formula; symmetry; case; method; total spin magnetic moment of the cell [Bohr magnetons]; largest local magnetic moment (spin contribution) [Bohr magnetons]
ordered Ge0.5Si2.5N4; I-4; neutral N vacancy (V_{N}) (next to 1 Ge and 2 Si), 28-atom cell; WC; 1; 0.329